DFT results

We ran one-shot HSE06 on r²SCAN+rVV10 orbitals and geometries on a T-phase (P42/nmc) ZrO$_{2}$ (112) film with 8 layers of metal ions and vacuum on both sides (orientation given for a 3.6 × 3.6 × 5.2 Å bulk cell, each surface carrying 1 adsorbed HCl per 37 Å²) (remark: not checked against measurements; it may have no barrier to the lower form; only metastable) and found that its surface energy (mean of both faces, relative to the crystal and free HCl at 0 K) is 0.5 J/m², its energy relative to the bulk monoclinic (P21/c) phase and free HCl at 0 K is 235.5 meV per cation and its energy change from the bare film (per HCl taken up, negative if favorable) is -2.595 eV.
We ran r²SCAN+rVV10 on a substrate-free HfO$_{2}$ film with a thickness of 8 cation layers, cut parallel to the (101) plane of the polar Pca21 crystal (c-axis polarization, per 36 Å² cell: 1 extra F⁻ on the positive side, 1 extra H⁺ on the negative side) (remark: not checked against measurements) and found that its surface energy (mean of both faces, relative to the crystal and free HF at 0 K) is 1.5 J/m², its energy relative to the bulk monoclinic (P21/c) phase and free HF at 0 K is 458.0 meV per cation, its energy of the crystal that it was cut from relative to the bulk monoclinic (P21/c) phase is 44.8 meV per cation and its energy change from the bare film (per pair of charges put on the faces, taking up HF, negative if favorable) is -4.154 eV.
When a substrate-free Hf$_{0.5}$Zr$_{0.5}$O$_{2}$ film with a thickness of 6 cation layers, cut parallel to the (010) plane of the polar Pca21 crystal (polar c axis, layer-by-layer Hf/Zr ordering, 1 adsorbed NH$_{3}$ per face per 27 Å² surface unit cell) is calculated with HSE06 on r²SCAN+rVV10 geometries (remark: not checked against measurements), the surface energy (mean of both faces, relative to the crystal and free NH3 at 0 K) is 1.0 J/m², the energy relative to the bulk monoclinic (P21/c) phase and free NH3 at 0 K is 343.6 meV per cation, the energy of the crystal that it was cut from relative to the bulk monoclinic (P21/c) phase is 66.5 meV per cation and the energy change from the bare film (per NH3 taken up, negative if favorable) is -1.369 eV.